DFT results

At the DFT (r2SCAN) level, an O atom (bonded to 1 In and 2 Ga; 2.46 Å from the defect) at an O vacancy holding one H (charge -1; as H on metal; the missing O was bonded to 2 In and 1 Ga; nearest metals Zn at 1.5 Å, In at 1.9 Å, Zn at 2.1 Å, Zn at 2.6 Å and Ga at 3.0 Å) in amorphous InGaZnO4 (cooled at 270 K/ps) (remark: not checked against measurements; a learned potential made the glass; metals trap two of the electrons, and in HSE06 such forms are almost never as stable as charge +1; includes a lasting rearrangement of the glass; without the cell's charged background, about 0.2 eV higher per unit of positive charge; with the core hole its sign may differ) shows an initial-state O 1s binding-energy shift (relative to its element's mean in the defect-free film) of -0.11 eV and an initial-state O 1s binding-energy shift (relative to the same atom without the defect) of -0.04 eV. At the DFT (r2SCAN) level, an O atom (bonded to 3 In and 1 Zn; 3.77 Å from the defect) at an O vacancy (charge 0; the missing O was bonded to 2 In, 1 Ga and 1 Zn; nearest metals Ga at 1.3 Å, In at 2.0 Å, In at 2.4 Å, Zn at 2.5 Å and In at 3.5 Å) in amorphous InGaZnO_x (In/Ga/Zn molar ratio 4/1/1) (remark: not checked against measurements; a learned potential made the glass; with the core hole its sign may differ) shows an initial-state O 1s binding-energy shift (relative to its element's mean in the defect-free film) of 0.17 eV and an initial-state O 1s binding-energy shift (relative to the same atom without the defect) of 0.29 eV.